{"formula": "aluminum fluoride", "case": "Al primary knock-on atom (PKA), α-AlF₃, CN = 6 (F), 176 atoms, 0 K, knock-on ~3° from [11-20], 38° from the closest bond, miss distance 0.2 Å to the Al atom 4.8 Å in front, one MD run with 61.6 eV PKA energy", "xc": "r2SCAN molecular dynamics", "t(E_pot,max) [fs]": 76.3, "PKA displacement magnitude Δr at maximum E_pot [Å]": 2.84, "closest approach between any two aluminum atoms in the cell [Å]": 2.04, "shortest Al-F interatomic distance in the supercell during the trajectory [Å]": 1.11, "closest approach between any two fluorine atoms in the cell [Å]": 1.45}